DFT results

At the r2SCAN + T-matrix and Boltzmann transport level, Li on C's site in 4H-SiC (P63mc) (4H polytype, quasi-cubic (k) C site, charge +3, Li relaxed off the site, like an interstitial beside a vacancy, no free-carrier scattering, 1e20 defects/cm³) (remark: this method missed its lab check on dopants that give free carriers; the defect's scattering is probably a little low) shows a mode-averaged phonon-defect scattering rate at ν = 2 THz of 0.59 ns⁻¹, a mode-averaged phonon-defect scattering rate at ν = 3 THz of 20 ns⁻¹, a mode-averaged phonon-defect scattering rate at ν = 4 THz of 36 ns⁻¹, a mode-averaged phonon-defect scattering rate at ν = 6 THz of 230 ns⁻¹, a mode-averaged phonon-defect scattering rate at ν = 8 THz of 120 ns⁻¹ and a mode-averaged phonon-defect scattering rate at ν = 12 THz of 140 ns⁻¹.
According to r2SCAN + T-matrix and Boltzmann transport, an interstitial Na atom (Na$_\text{i}$) in C (carbon) (Fd$\bar{3}$m) (charge +1, no free-carrier scattering, 1e20 defects/cm³) (remark: this method missed its lab check on dopants that give free carriers) has a mode-averaged phonon-defect scattering rate at ν = 4 THz of 1.2 ns⁻¹, a mode-averaged phonon-defect scattering rate at ν = 6 THz of 8.5 ns⁻¹, a mode-averaged phonon-defect scattering rate at ν = 8 THz of 45 ns⁻¹, a mode-averaged phonon-defect scattering rate at ν = 12 THz of 390 ns⁻¹, a mode-averaged phonon-defect scattering rate at ν = 16 THz of 160 ns⁻¹ and a mode-averaged phonon-defect scattering rate at ν = 24 THz of 250 ns⁻¹.
According to PBEsol (partly with r2SCAN force constants) + T-matrix and Boltzmann transport, Sb on Al's site in zinc-blende AlP (F-43m) (charge +2, no free-carrier scattering, 1e20 defects/cm³) (remark: the same calculation in r2SCAN missed its lab check on dopants that give free carriers; the defect's scattering is probably a little low) has a mode-averaged phonon-defect scattering rate at ν = 1 THz of 0.70 ns⁻¹, a mode-averaged phonon-defect scattering rate at ν = 1.5 THz of 5.8 ns⁻¹, a mode-averaged phonon-defect scattering rate at ν = 2 THz of 44 ns⁻¹, a mode-averaged phonon-defect scattering rate at ν = 3 THz of 120 ns⁻¹, a mode-averaged phonon-defect scattering rate at ν = 4 THz of 89 ns⁻¹ and a mode-averaged phonon-defect scattering rate at ν = 6 THz of 50 ns⁻¹.
At the HSE06 (partly with r2SCAN force constants) + T-matrix and Boltzmann transport level, Cr substituting for Ge (Cr$_\text{Ge}$) in zinc-blende GeSi (ordered model, neutral, 2 unpaired electrons, 1e20 defects/cm³) (remark: the same calculation in r2SCAN missed its lab check; leaves out scattering by the defect's spin or reorientation; from a small supercell, whose images affect the defect strongly; the real, disordered material conducts heat much less well) shows a mode-averaged phonon-defect scattering rate at ν = 0.5 THz of 0.033 ns⁻¹, a mode-averaged phonon-defect scattering rate at ν = 1 THz of 0.58 ns⁻¹, a mode-averaged phonon-defect scattering rate at ν = 1.5 THz of 3.6 ns⁻¹, a mode-averaged phonon-defect scattering rate at ν = 2 THz of 20 ns⁻¹, a mode-averaged phonon-defect scattering rate at ν = 3 THz of 96 ns⁻¹ and a mode-averaged phonon-defect scattering rate at ν = 4 THz of 62 ns⁻¹.
According to HSE06 (partly with r2SCAN force constants) + T-matrix and Boltzmann transport, Er substituting for Zn (Er$_\text{Zn}$) in ZnInGaO$_{4}$ (indium gallium zinc oxide) (R3m) (ordered model, charge +1, no free-carrier scattering, 1e20 defects/cm³) (remark: the same calculation in r2SCAN missed its lab check on dopants that give free carriers; the defect's scattering is probably a little low; the real, disordered material conducts heat much less well) has a mode-averaged phonon-defect scattering rate at ν = 0.5 THz of 0.036 ns⁻¹, a mode-averaged phonon-defect scattering rate at ν = 1 THz of 0.69 ns⁻¹, a mode-averaged phonon-defect scattering rate at ν = 1.5 THz of 7.2 ns⁻¹, a mode-averaged phonon-defect scattering rate at ν = 2 THz of 55 ns⁻¹, a mode-averaged phonon-defect scattering rate at ν = 3 THz of 63 ns⁻¹ and a mode-averaged phonon-defect scattering rate at ν = 4 THz of 50 ns⁻¹.
At the HSE06 (partly with r2SCAN force constants) + T-matrix and Boltzmann transport level, As substituting for Al (As$_\text{Al}$) in α-alumina (R$\bar{3}$c) (charge +2, no free-carrier scattering, 1e20 defects/cm³) (remark: the same calculation in r2SCAN missed its lab check on dopants that give free carriers; the defect's scattering is probably a little low) shows a mode-averaged phonon-defect scattering rate at ν = 2 THz of 0.38 ns⁻¹, a mode-averaged phonon-defect scattering rate at ν = 3 THz of 2.4 ns⁻¹, a mode-averaged phonon-defect scattering rate at ν = 4 THz of 11 ns⁻¹, a mode-averaged phonon-defect scattering rate at ν = 6 THz of 150 ns⁻¹, a mode-averaged phonon-defect scattering rate at ν = 8 THz of 120 ns⁻¹ and a mode-averaged phonon-defect scattering rate at ν = 12 THz of 130 ns⁻¹.
At the PBEsol (partly with r2SCAN force constants) + T-matrix and Boltzmann transport level, Ge substituting for Mg (Ge$_\text{Mg}$) in rock-salt magnesium oxide (charge +2, no free-carrier scattering, 1e20 defects/cm³) (remark: the same calculation in r2SCAN missed its lab check on dopants that give free carriers; the defect's scattering is probably a little low) shows a mode-averaged phonon-defect scattering rate at ν = 2 THz of 0.58 ns⁻¹, a mode-averaged phonon-defect scattering rate at ν = 3 THz of 3.6 ns⁻¹, a mode-averaged phonon-defect scattering rate at ν = 4 THz of 19 ns⁻¹, a mode-averaged phonon-defect scattering rate at ν = 6 THz of 160 ns⁻¹, a mode-averaged phonon-defect scattering rate at ν = 8 THz of 100 ns⁻¹ and a mode-averaged phonon-defect scattering rate at ν = 12 THz of 140 ns⁻¹.
According to HSE06 (partly with r2SCAN force constants) + T-matrix and Boltzmann transport, C substituting for O (C$_\text{O}$) in β-gallium oxide (C2/m) (threefold (two tetrahedral Ga neighbors) O site, neutral, C relaxed off the site, 1e20 defects/cm³) (remark: the same calculation in r2SCAN missed its lab check) has a mode-averaged phonon-defect scattering rate at ν = 1.5 THz of 1.1 ns⁻¹, a mode-averaged phonon-defect scattering rate at ν = 2 THz of 6.3 ns⁻¹, a mode-averaged phonon-defect scattering rate at ν = 3 THz of 16 ns⁻¹, a mode-averaged phonon-defect scattering rate at ν = 4 THz of 69 ns⁻¹ and a mode-averaged phonon-defect scattering rate at ν = 6 THz of 82 ns⁻¹.
At the HSE06 (partly with r2SCAN force constants) + T-matrix and Boltzmann transport level, an interstitial Fe atom (Fe$_\text{i}$) in ZB gallium arsenide (neutral, 2 unpaired electrons, 1e20 defects/cm³) (remark: the same calculation in r2SCAN missed its lab check; leaves out scattering by the defect's spin or reorientation) shows a mode-averaged phonon-defect scattering rate at ν = 0.5 THz of 0.026 ns⁻¹, a mode-averaged phonon-defect scattering rate at ν = 1 THz of 0.53 ns⁻¹, a mode-averaged phonon-defect scattering rate at ν = 1.5 THz of 4.6 ns⁻¹, a mode-averaged phonon-defect scattering rate at ν = 2 THz of 31 ns⁻¹, a mode-averaged phonon-defect scattering rate at ν = 3 THz of 36 ns⁻¹ and a mode-averaged phonon-defect scattering rate at ν = 4 THz of 9.1 ns⁻¹.
At the HSE06 (partly with r2SCAN force constants) + T-matrix and Boltzmann transport level, substitutional Cd (Cd$_\text{Ge}$) in diamond-cubic germanium (Fd$\bar{3}$m) (charge -2, no free-carrier scattering, 1e20 defects/cm³) (remark: the same calculation in r2SCAN missed its lab check on dopants that give free carriers) shows a mode-averaged phonon-defect scattering rate at ν = 0.5 THz of 0.053 ns⁻¹, a mode-averaged phonon-defect scattering rate at ν = 1 THz of 1.1 ns⁻¹, a mode-averaged phonon-defect scattering rate at ν = 1.5 THz of 31 ns⁻¹, a mode-averaged phonon-defect scattering rate at ν = 2 THz of 120 ns⁻¹, a mode-averaged phonon-defect scattering rate at ν = 3 THz of 64 ns⁻¹ and a mode-averaged phonon-defect scattering rate at ν = 4 THz of 14 ns⁻¹.
At the HSE06 (partly with r2SCAN force constants) + T-matrix and Boltzmann transport level, W substituting for B (W$_\text{B}$) in c-boron nitride (neutral, 1 unpaired electron, 1e20 defects/cm³) (remark: the same calculation in r2SCAN missed its lab check; leaves out scattering by the defect's spin or reorientation; from a small supercell, whose images affect the defect strongly; the force constants are rough) shows a mode-averaged phonon-defect scattering rate at ν = 3 THz of 74 ns⁻¹, a mode-averaged phonon-defect scattering rate at ν = 4 THz of 280 ns⁻¹, a mode-averaged phonon-defect scattering rate at ν = 6 THz of 33 ns⁻¹, a mode-averaged phonon-defect scattering rate at ν = 8 THz of 42 ns⁻¹, a mode-averaged phonon-defect scattering rate at ν = 12 THz of 110 ns⁻¹ and a mode-averaged phonon-defect scattering rate at ν = 16 THz of 140 ns⁻¹.
At the PBEsol (partly with r2SCAN force constants) + T-matrix and Boltzmann transport level, Ni substituting for Zn (Ni$_\text{Zn}$) in zincite (zinc oxide) (charge +1, 3 unpaired electrons, no free-carrier scattering, 1e20 defects/cm³) (remark: the same calculation in r2SCAN missed its lab check on dopants that give free carriers; the defect's scattering is probably a little low; leaves out scattering by the defect's spin or reorientation) shows a mode-averaged phonon-defect scattering rate at ν = 1.5 THz of 0.34 ns⁻¹, a mode-averaged phonon-defect scattering rate at ν = 2 THz of 1.1 ns⁻¹, a mode-averaged phonon-defect scattering rate at ν = 3 THz of 13 ns⁻¹ and a mode-averaged phonon-defect scattering rate at ν = 4 THz of 16 ns⁻¹.